DFT results

Q: What does r2SCAN+rVV10 give for the reaction Ge-Se + HBr → Ge-Br + H-Se of one molecule with one Ge-Se bond in amorphous GeSe2 (at one 2.39 Å bond picked for a low transition state, with the attacked Ge bonded to 4 Se, and the leaving Se to 2 Ge at an angle of 103° to the bond, in the product) (remark: a learned potential made the glass)?
A: The Ge–Se distance for the scissile bond (attacked to departing atom) is 4.05 Å, the distance from the molecule-derived Br to the attacked Ge site is 2.36 Å, the distance between the Br of the molecule and the transferred H is 3.77 Å and the distance between the leaving Se and the transferred H is 1.49 Å.